| crystal | space group | system | theory | N↑ − N↓ summed over all C atoms [electrons] | N↑ − N↓ summed over all O atoms [electrons] | N↑ − N↓ summed over all Si atoms [electrons] |
|---|---|---|---|---|---|---|
| 3C-SiC | F-43m | O on C's site next to a vacancy of Si, 3C polytype, charge -1, spin 1/2, about Cs symmetry | r²SCAN on HSE06 geometries | 0.97 | 0.00 | 0.03 |